base-centered orthorhombic (BCO) TiNi, biaxial ε∥ = -1%, (001) plane; HSEsol; density of states within about 0.2 eV of the Fermi level 0.240 states/eV per atom; mean Fermi velocity 4.070 10⁵ m/s; energy relative to the unstrained cell 1.700 meV/atom; mean in-plane stress, positive in tension -2.408 GPa
CoMn2Si (F-43m), at the lattice parameters of Mn2RuSi; hybrid DFT (HSE06); density of states within about 0.2 eV of the Fermi level 0.172 states/eV per atom; spin polarisation near the Fermi level 56.34 %; largest spin moment on one atom 3.991 μB
ordered Ga0.6In0.4Bi (I-4m2); DFT (PBEsol); density of states within about 0.2 eV of the Fermi level 0.130 states/eV per atom; shear modulus (Hill average) 16.12 GPa; Young's modulus (Hill average) 42.51 GPa; elastic constant C11 62.15 GPa; elastic constant C12 23.17 GPa; elastic constant C13 31.75 GPa
In2Au2Co (P3m1); hybrid DFT (HSE06); density of states within about 0.2 eV of the Fermi level 0.253 states/eV per atom; spin polarisation near the Fermi level -11.15 %; largest spin moment on one atom 2.038 μB
InNi2Pt3 (P4/mmm); DFT (r2SCAN); density of states within about 0.2 eV of the Fermi level 0.779 states/eV per atom; spin polarisation near the Fermi level -66.10 %; shear modulus (Hill average) 46.16 GPa; Young's modulus (Hill average) 128.7 GPa; elastic constant C11 243.3 GPa; elastic constant C12 180.3 GPa
VMnGa (I4mm), on the lattice of VMnAl; optB88-vdW; density of states within about 0.2 eV of the Fermi level 1.063 states/eV per atom; mean Fermi velocity 2.070 10⁵ m/s
TiRhP (P-62m); DFT (r2SCAN); density of states within about 0.2 eV of the Fermi level 0.495 states/eV per atom
SnPd5 (C2/m), biaxial ε∥ = +3%, (010) plane; hybrid DFT (HSE06); density of states within about 0.2 eV of the Fermi level 0.374 states/eV per atom; energy relative to the unstrained cell 9.051 meV/atom; mean in-plane stress, positive in tension 2.788 GPa
HgCu2SiSeTe3 (Cm), -2.4% uniaxial deformation along [100]; DFT-LDA; density of states within about 0.2 eV of the Fermi level 0.026 states/eV per atom
ZrTe4 (P4/mcc); BEEF-vdW; density of states within about 0.2 eV of the Fermi level 0.272 states/eV per atom
ZrRu2Si2 (I4/mmm); OFR2; density of states within about 0.2 eV of the Fermi level 0.379 states/eV per atom
Zn6CuZr2 (P6/mmm), at the lattice parameters of Zr2AgZn6; AM05; density of states within about 0.2 eV of the Fermi level 0.604 states/eV per atom
Au2Ge2BiSb (Pm), +1% uniaxial strain along [001], other dimensions held; TM; density of states within about 0.2 eV of the Fermi level 0.461 states/eV per atom
GaTiZr4 (P4/mmm); DFT (r2SCAN); density of states within about 0.2 eV of the Fermi level 1.087 states/eV per atom
Th2NiMgN4 (Pmm2), [001], [100] shear strain component = +4.5%; DFT (PBEsol); density of states within about 0.2 eV of the Fermi level 0.240 states/eV per atom; energy relative to the unstrained cell 3.298 meV/atom; shear stress 1.593 GPa
PtIrMoW (Pmmm); DFT-LDA; density of states within about 0.2 eV of the Fermi level 0.606 states/eV per atom; mean Fermi velocity 4.924 10⁵ m/s
Co2BaSb2 (I4/mmm); TM; density of states within about 0.2 eV of the Fermi level 0.556 states/eV per atom; spin polarisation near the Fermi level 7.55 %; largest spin moment on one atom 0.914 μB
Cr5V3 (P4/mmm); DFT (r2SCAN); density of states within about 0.2 eV of the Fermi level 0.604 states/eV per atom
Rh2CdHg3 (Cmmm), +3% uniaxial strain along [010]; HISS+SOC; density of states within about 0.2 eV of the Fermi level 0.242 states/eV per atom; energy relative to the unstrained cell 5.124 meV/atom; uniaxial stress, positive in tension 2.972 GPa
CuNiSr2As2 (P-6m2); DFT-LDA; density of states within about 0.2 eV of the Fermi level 0.518 states/eV per atom
V2Ta3 (I4/mmm); HSEsol; density of states within about 0.2 eV of the Fermi level 1.238 states/eV per atom
Zn2CuCa (R3m); hybrid DFT (HSE06); density of states within about 0.2 eV of the Fermi level 0.405 states/eV per atom; mean Fermi velocity 8.225 10⁵ m/s
AlIr2Sr2Si (P4mm), -4.5% equibiaxial strain in (001), other strain components zero; vdW-DF-cx; density of states within about 0.2 eV of the Fermi level 0.589 states/eV per atom; energy relative to the unstrained cell 66.53 meV/atom; mean in-plane stress, positive in tension -11.20 GPa
Al3Rh2Mn (P4/mmm), biaxial ε∥ = +2%, (110) plane; r2SCAN+SOC; density of states within about 0.2 eV of the Fermi level 0.301 states/eV per atom; largest spin moment on one atom 3.102 μB; largest orbital moment on one atom, in size 0.002 μB
IrFe3Sc2 (R-3m); DFT (r2SCAN); density of states within about 0.2 eV of the Fermi level 0.385 states/eV per atom; spin polarisation near the Fermi level -19.56 %; largest spin moment on one atom 2.752 μB
Zn2AuSrGe (I4mm), at the lattice parameters of CaAuZn2Ge; hybrid DFT (HSE06); density of states within about 0.2 eV of the Fermi level 0.257 states/eV per atom
Pt4Os (I4/m); WC; density of states within about 0.2 eV of the Fermi level 1.002 states/eV per atom
TaZr2TiN4 (Pmm2), on the lattice of HfZr2TiN4; GAM; density of states within about 0.2 eV of the Fermi level 0.391 states/eV per atom
HfZrZn2Cu2Al2 (P-4m2); rev-vdW-DF2; density of states within about 0.2 eV of the Fermi level 0.308 states/eV per atom
W4VTa3 (P4/mmm); DFT (r2SCAN); density of states within about 0.2 eV of the Fermi level 0.743 states/eV per atom
C15 Co2La; optB88-vdW; density of states within about 0.2 eV of the Fermi level 1.329 states/eV per atom; spin polarisation near the Fermi level -21.94 %; largest spin moment on one atom 0.123 μB
GaV2C (P63/mmc); DFT (PBEsol); density of states within about 0.2 eV of the Fermi level 0.559 states/eV per atom; energy relative to the R3m structure -12.14 meV/atom